Simulation summary

β-KP2SbSe6 (P21), neutral P vacancy (site 2 of 2), 40-atom cell, from the pure elements / MACE-MPA-0 (machine-learned potential) / E_form: 1.1 eV
Zr2Ti2NbN5 (R3m), neutral Nb-on-Ti antisite (site 2 of 2), 40-atom cell, from the pure elements / hybrid DFT (HSE06) (remark: doubtful: it includes the strain energy of another functional's geometry) / E_form: 1.1 eV